DFT results

At the r2SCAN meta-GGA level, SnHfSi2O8 (Cmmm, no. 65) shows an electron band mass of 0.41 m_0.
According to HSE06 hybrid DFT, lithium indium diselenide (P-4m2, no. 115) has an electron band mass of 0.19 m_0.
According to GGA-PBEsol, MgZn2S2Se (P3m1, no. 156) has an electron band mass of 0.16 m_0.
According to DFT-LDA, Na2LiRhH6 (Fm-3m) has an electron band mass of 0.71 m_0.
According to HLE16, Ba2CaB2Se4O2 (P-1) (remark: doubtful) has an electron band mass of 1.19 m_0.
At the r2SCAN meta-GGA level, Cs2CdZrO4 (I-4, no. 82) shows an electron band mass of 0.50 m_0.
At the r2SCAN meta-GGA level, CuInGa4Se8 (P-42m, no. 111) shows an electron band mass of 0.14 m_0.
According to GGA-PBEsol, LaPbS2Cl (P21/m, no. 11) has an electron band mass of 0.56 m_0.
At the mBJ level, zirconium germanate (Cmmm, no. 65) shows an electron band mass of 0.50 m_0.
At the r2SCAN meta-GGA level, Mg3HgS2SeTe (Cm, no. 8) shows an electron band mass of 0.19 m_0.
At the DFT-LDA level, Sn6SiS8 (F-43m, no. 216) shows an electron band mass of 0.38 m_0.
According to r²SCAN+rVV10, CdZn3Se2Te2 (R3m) has an electron band mass of 0.10 m_0.
According to GGA-PBEsol, Ce2N2Te (P-3m1, no. 164) has an electron band mass of 1.79 m_0.
At the TASK level, Ca3MgSe4 (Pm-3m) shows an electron band mass of 0.27 m_0.
According to HISS, Ca2CrSbO6 (C2/m) (remark: doubtful) has an electron band mass of 0.79 m_0.
According to r2SCAN meta-GGA, Ca5TeSe4 (Immm, no. 71) (remark: doubtful) has an electron band mass of 0.40 m_0.